Calculated properties

## Ge2O8SiSn (space group Pmmm)
PBE+D3 results
bulk modulus B: 203 GPa

## CoGe2NiSi2 (space group R3m)
PET-OMat-S (machine-learned potential) results
bulk modulus B: 137 GPa